DFT results

* rhombohedral AlLaO3, complex of a missing O atom and Ca replacing La, ground-state configuration in each charge state: r2SCAN (remark: rough, as the host's stress is far from linear; the supercell may bias an open shell's anisotropy; not checked against measurements) slope of the defect formation energy versus biaxial strain in the (001) plane (tensile positive) for charge state 0 61 meV/%, dE_f/dε for uniaxial stress ∥ [100] (ε > 0 in tension, q = 0, min. over orientations) -7 meV/%, rate of change of the formation energy with uniaxial-stress tensile strain along [100], q = 0, highest value over orientations 24 meV/%
* orthorhombic hafnium oxide HfO2 in Pca21, orthorhombic, complex of Zr replacing Hf and F replacing O, ground-state configuration in each charge state: HSE06 (remark: the supercell may bias an open shell's anisotropy; not checked against measurements) slope of the defect formation energy versus biaxial strain in the (001) plane (tensile positive) for charge state 0 -43 meV/%, strain derivative of the defect formation energy under uniaxial tension along [100], charge state 0 3 meV/%
* beta-Ga2O3 in C2/m, Hf on Ga's site next to Li on Ga's site, in its lowest form at each charge: HSEsol (remark: the supercell may bias an open shell's anisotropy; not checked against measurements) slope of the defect formation energy versus biaxial strain in the (001) plane (tensile positive) for charge state 0 -151 meV/%, strain derivative of the defect formation energy under uniaxial tension along [100], charge state 0 -45 meV/%
* α-Al2O3 in R-3c, F on O's site next to Hf on Al's site, in its lowest form at each charge: DD-r²SCAN (remark: the supercell may bias an open shell's anisotropy; not checked against measurements) dE_f/dε_∥ ((001) biaxial strain, tension positive, charge state -1, E_F = E_VBM) -548 meV/%, rate of change of the formation energy with uniaxial-stress tensile strain along [100], q = -1, Fermi energy at the valence band edge, lowest value over orientations -233 meV/%, upper limit over orientations of the formation energy vs. tensile strain slope, uniaxial stress along [100], charge -1, Fermi energy at the valence band edge -126 meV/%
* monoclinic O2Zr in P21/c, monoclinic, complex of Nb replacing Zr and Mg replacing Zr, ground-state configuration in each charge state: HSE06 (remark: the pair may not be bound; the supercell may bias an open shell's anisotropy; not checked against measurements) dE_f/dε_∥ ((001) biaxial strain, tension positive, charge state -3, E_F = E_VBM) -134 meV/%, dE_f/dε (uniaxial stress ∥ [100], tensile ε > 0, q = -3, E_F = E_VBM) -120 meV/%